crystal; symmetry; system; theory; remark; Arrhenius activation energy at 300 °C of the net-transport (not tracer) diffusivity of Au (across (001)) [eV]; log10 of the net-transport (not tracer) diffusivity of Au in cm²/s at 100 °C (across (001)); log10 of the net-transport (not tracer) diffusivity of Au in cm²/s at 300 °C (across (001)); log10 of the net-transport (not tracer) diffusivity of Au in cm²/s at 400 °C (across (001))
intermetallic AuAl; P2_1/m, No. 11; 0.2 at.% Al-rich, unit cell with β = 92°; RPBE + transition-state theory with r2SCAN vibrations; "the same calculation in r2SCAN missed its lab check on diffusion in compounds; a lower path may exist"; 1.37; -20.9; -14.5; -12.7